DFT results

Within hybrid DFT (HSE06), WBaF₆ (space group C2/m, no. 12) is found to have a calculated least direct gap of 2.26 eV. Within DFT (r2SCAN), La2Pd4InGa (space group P-3m1) is found to have an energy of formation of -0.84 eV per atom. ZrCu₂BaS₄ (space group I222, no. 23) was studied in DFT (r2SCAN), where its bulk modulus equals 34 GPa. Zn₃LaAs₃ (space group Ama2, no. 40) was studied in DFT (r2SCAN), where its band centre from the valence band top (filled shells, As 4s) equals -10.96 eV, its electrons per atom (filled shells, As 4p) equals 4.4 and its band centre from the valence band top (filled shells, As 4p) equals -2.72 eV. PtFe₂ (space group Pnma, no. 62) was studied in DFT (r2SCAN), where its states at the Fermi level per eV per atom of its element (Fe 3d) equals 0.54 and its states at the Fermi level per eV per atom of its element (Pt 5d) equals 0.23. ScLuO₂I₂ (space group C2/m, no. 12) was studied in r²SCAN+rVV10 shifted to the HSE06 gap, where its refractive index at 589 nm (nearly perpendicular to the bc plane) equals 2.13, its refractive index at 589 nm (along b) equals 2.14 and its refractive index at 589 nm (at 9° from c) equals 2.22. Mg8RuPt2 (space group Immm) was studied in DFT (r2SCAN), where its interband ε2 (0.5 eV) equals 59, its interband ε2 (0.75 eV) equals 27, its interband ε2 (1 eV) equals 24, its interband ε2 (1.25 eV) equals 24, its interband ε2 (1.5 eV) equals 25 and its interband ε2 (2 eV) equals 18. Within DFT (r2SCAN), SnRh₂Sb (space group P2₁/m, no. 11) is found to have a states at the Fermi level of 0.18 per eV per atom.